Calculated properties

Q: What does r²SCAN give for La2Co4AlGe3 (space group P-4m2)?
A: The logarithmic derivative of the magnetic moment with respect to volume is 3.77 and the bulk modulus −V(∂P/∂V) is 82.7 GPa.